- a free-standing (101) film of 8 cation layers cut from non-polar orthorhombic (Pbcn) Hf0.5Zr0.5O2, indexed on a 4.9 × 5.7 × 5.2 Å cell, Hf and Zr in alternate planes, with 3 H2O taken up on each face per 41 Å² cell: LDA on r2SCAN+rVV10 geometries (remark: the same calculation in r2SCAN+rVV10 missed its lab check; the bare film is only metastable) average adsorption energy E_ads per H₂O molecule, referenced to the clean slab (negative if favourable) -1.682 eV